DFT results

VWS3Se in R3m by vdW-DF2 -> net magnetic moment μ 0.15 μ_B/atom
Ti3C2N in Immm, at 6 GPa by r2SCAN -> calculated bandgap 0.00 eV
ScZr4TiSn4 in P4/m, tetragonal by r2SCAN+SOC -> enthalpy of formation -0.53 eV per atom
SnGeP2 in I-42d by PET-MAD-S 1.6 (machine-learned potential) -> mean atomic volume 22.5 Å³/atom
Mn8Ru3Pd in P4/mmm, tetragonal by PET-OMat-S (machine-learned potential) -> enthalpy of formation 0.07 eV per atom
Al4B3P3As4 in R3m, rhombohedral, -0.75% strain applied along the [0001] axis by r2SCAN -> mean transverse strain ε_trans 0.174 %
Fe7Co5PdNi in P4mm, tetragonal by PET-OMat-S (machine-learned potential) -> mean atomic volume 11.8 Å³/atom
MnSnS4 in P2/m, monoclinic, AFM stacking of FM (100) layers by HSE06 -> largest local spin magnetic moment μ_spin 3.558 Bohr magnetons
Fe4Rh5Zn in P4/mmm by TASK -> net magnetic moment μ 1.83 μ_B/atom
BaSr3SeTe3 in Amm2, +2% biaxial strain in the (010) plane by PBEsol (remark: doubtful) -> CBM effective mass 0.36 m_0
Cr3Co in Pm-3n, cubic, -1.6% strain applied along the [001] axis by MEAM (force field) -> strain-induced change in total energy 3.841 meV atom⁻¹, σ (uniaxial, tension positive) -6.432 GPa
Y2OsPt3Si4 in P-4m2, tetragonal by PBEsol -> elastic stiffness coefficient c33 267.6 GPa, elastic stiffness coefficient c44 76.37 GPa, VRH Poisson's ratio 0.315, polycrystalline P-wave velocity 5.169 km/s, speed of sound (shear waves, polycrystal) 2.686 km/s, θD from the mean sound velocity 350.4 K